Compound	Space group	Case	Theory	Result
perovskite-type RbNbO₃	#38	(001) in-plane biaxial strain of -1%	GGA-PBEsol	E_strained − E_unstrained 3.026 meV per atom; mean in-plane stress σ∥ (positive = tensile) -3.351 GPa
W3MoSe6Te2	Pmm2	+3.6% shear strain between [010] and [001]	optB88-vdW	CBM effective mass 0.69 mₑ